DFT results

At the N12 level, InGaSSe2 [Cc] shows a hole mass (harmonic mean over directions) of 0.517 m_e.
At the rSCAN level, ordered Zn0.2Cd0.8S0.8Te0.2 [I-4, No. 82] shows a hole mass (harmonic mean over directions) of 0.345 m_e.
According to DFT (PBEsol), SrTiF6 (strontium hexafluorotitanate) [R-3m, No. 166] (remark: doubtful) has a hole mass (harmonic mean over directions) of 2.813 m_e.
At the DFT (PBEsol) level, HgCN2 (mercury(II) cyanamide) [R-3m, No. 166] (remark: doubtful) shows a hole mass (harmonic mean over directions) of 0.649 m_e.
According to r2SCAN+D3(BJ), MgCdZnSe3 [Cm, No. 8] has a hole mass (harmonic mean over directions) of 0.393 m_e.
According to DFT (r2SCAN), ordered Ba2Zn0.5Cd0.5As2 [Cm, No. 8] (remark: doubtful: this method may have relaxed the cell to another structure than the given one) has a hole mass (harmonic mean over directions) of 0.280 m_e.
At the DFT (PBEsol) level, ordered Al1.5In0.5SiO5 [Pnn2, No. 34] (remark: doubtful) shows a hole mass (harmonic mean over directions) of 3.215 m_e.
At the DFT (r2SCAN) level, CaMnSi2O6 [R-3, No. 148] (remark: doubtful) shows a hole mass (harmonic mean over directions) of 5.468 m_e.
At the r2SCAN+rVV10 level, La2NbAsO8 [I-4m2, No. 119] (remark: doubtful) shows a hole mass (harmonic mean over directions) of 1.867 m_e.
At the DFT (r2SCAN) level, SrZnOTe [P63mc] shows a hole mass (harmonic mean over directions) of 0.344 m_e.
According to DFT (r2SCAN), CuGeF6 [P-1, No. 2] (remark: doubtful) has a hole mass (harmonic mean over directions) of 7.586 m_e.
At the DFT-LDA level, Pb2HgSSe2 [P3m1, No. 156] shows a hole mass (harmonic mean over directions) of 0.543 m_e.